First-principles data

Crystal	Case	Method	Remark	E_B(Ga 2p) − ⟨E_B(Ga 2p, defect-free film)⟩ [eV]
amorphous InGaZnO4	Ga atom (neighbours O at 1.83, 1.85, 1.86 and 1.87 Å; nearest metal Zn at 2.88 Å; 3.97 Å from the defect) at interstitial H (charge +1; as a hydroxyl; nearest metals In at 2.6 Å, Ga at 2.7 Å, Zn at 2.7 Å, Zn at 2.8 Å and Ga at 3.0 Å)	HSE06 ΔSCF on r2SCAN geometries	not checked against measurements; a learned potential made the glass; without the cell's charged background, about 0.2 eV higher per unit of positive charge	-0.16